First-principles data

ordered Sn0.2Si0.8C in R3m, neutral point defect V_{Si} (site 2 of 4), 40-atom cell, μi = μi(pure element); LDA (remark: doubtful: it includes the strain energy of another functional's geometry); formation energy 7.43 eV
ordered Ta0.5Nb0.5Ru3 in P4/mmm, neutral point defect Nb_{Ta}, 32-atom cell, μi = μi(pure element); MS2 (remark: doubtful: it includes the strain energy of another functional's geometry); formation energy 0.18 eV
W2MoGeSi5 in Cm, neutral point defect V_{Si} (next to 1 Ge, 1 Mo, 4 Si and 4 W), 27-atom cell, μi = μi(pure element); PBE; formation energy 2.50 eV
tantalum tungsten nitride TaWN2 in P3m1, neutral point defect V_{W}, -1.2% biaxial (0001) strain, 36-atom supercell, elemental reference states; PBEsol; formation energy -1.78 eV
titanium iridium oxide TiIrO4 in Cmmm, neutral point defect V_{Ti}, 24-atom cell, μi = μi(pure element); PET-MAD-S 1.6 (machine-learned potential); formation energy 10.14 eV
ordered In0.25Ga0.5Al0.25P in Amm2, neutral point defect P_{In}, 32-atom cell, μi = μi(pure element); r²SCAN; formation energy 2.64 eV
Ga3As2Sb in P3m1, neutral point defect As_{Sb} (site 2 of 2), 36-atom cell, μi = μi(pure element); SevenNet-0+D3(BJ) (machine-learned potential); formation energy -0.54 eV
Y2GeI2 in R-3m, neutral point defect V_{Ge}, 35-atom cell, μi = μi(pure element); PBE+D3(BJ) (remark: doubtful); formation energy 2.51 eV